compound, space group, theory, absorption cross section per unit volume of a small sphere in water from 400 to 700 nm [μm²/μm³], absorption cross section per unit volume of a small sphere in water from 700 to 1350 nm [μm²/μm³]
CaIn6Bi2, C2/m, r2SCAN+rVV10, 11, 2.7
Pd6AgZn2, Fmmm, r2SCAN, 21, 5.4
La2Rh2Cu, Immm, r2SCAN, 12, 5.5
Y4Cu2Ga5, P2/m, r2SCAN, 19, 5.7